{"formula": "gallium arsenide", "case": "complex formed by a B-for-Ga substitution and a Ga vacancy (BGa–VGa), charge 0, spin 3/2, about Cs symmetry, nucleus: As with 4 Ga at 2.45 to 2.47 Å, 7.27 Å from the atom with the most spin, mean of 2 alike", "xc": "HSE", "remark": "the ground state is unsure; rough, as it's sensitive to the k-mesh", "⁷⁵As NQCC [MHz]": 18.9, "asymmetry of the EFG tensor": 0.12}